First-principles data

AlGa2AsSb2 (Imm2, no. 44), (001) in-plane biaxial strain of -3%, no out-of-plane cell relaxation by r2SCAN → strain energy 22.87 meV atom⁻¹, average in-plane stress (tensile positive) -4.767 GPa
Ti2PbBaO6 (P4/mmm, no. 123), lattice fixed to that of BaPbHf2O6 by PBEsol → mean NN distance 2.224 Å, average Ti-site bond length (6 nearest neighbors) 2.066 Å
PtRu11 (Pmm2, no. 25) by r2SCAN → electronic density of states near the Fermi level (within about 0.4 eV) 0.839 states/eV per atom
SnCaSc2O6 (R3, no. 146) by MACE-MPA-0 (machine-learned potential) → VRH shear modulus G 68.75 GPa, E_VRH 178.2 GPa, elastic stiffness constant C11 257.4 GPa, elastic stiffness constant C12 119.1 GPa, elastic stiffness constant C13 88.75 GPa, elastic stiffness constant C33 213.8 GPa
Pb2HfSnO6 (I4mm) by LDA (remark: doubtful: it includes the strain energy of another functional's geometry) → enthalpy of formation -2.3 eV/atom
ZrTa4C5 (R-3m), +1.6% uniaxial strain along [0001] by PBEsol → electronic density of states near the Fermi level (within about 0.2 eV) 0.287 states/eV per atom, strain energy 3.898 meV atom⁻¹, uniaxial tensile stress (negative in compression) 6.914 GPa
GeSi5 (Imm2, no. 44), under +3.6% shear between [100] and [001] by HSE06@PBE → computed bandgap energy 0.9 eV
Cd2SSe (Pm, no. 6), under uniaxial strain of -1% in the [100] direction by HSE06@PBE → computed bandgap energy 1.6 eV
Cu3SSe2 (P3m1, no. 156) by r2SCAN (remark: doubtful: it includes the strain energy of another functional's geometry) → enthalpy of formation -0.2 eV/atom
MoWS2Se2 (P3m1, no. 156) by PBE+D3(BJ) → enthalpy of formation -0.8 eV/atom
CdMg4O5 (Immm, no. 71), under 4 GPa pressure by mBJ → computed minimum direct band gap 4.827 eV
NiAl2 (I4/mmm) by EAM (force field) → elastic stiffness constant C11 48.85 GPa, elastic stiffness constant C12 78.65 GPa, elastic stiffness constant C13 68.92 GPa, elastic stiffness constant C33 141.9 GPa, elastic stiffness constant C44 33.42 GPa
TiS2 (P-3m1, no. 164), (0001) in-plane biaxial strain of +2.4%, no out-of-plane cell relaxation by LDA → avg. Fermi velocity v_F 3.238 10⁵ m/s, strain energy 11.94 meV atom⁻¹, average in-plane stress (tensile positive) 4.392 GPa
SnAlTi2 (P63/mmc, no. 194) by PET-OMat-S (machine-learned potential) (remark: without LO-TO splitting) → highest-frequency Γ mode without LO–TO splitting 323 cm^-1
SnTi2Ba3O9 (Cmm2, no. 35) by LAK (remark: doubtful: it includes the strain energy of another functional's geometry) → enthalpy of formation -3.2 eV/atom
MoWS4 (P-6m2, no. 187) by PBE+D3(BJ) → average volume per atom 17 A^3/atom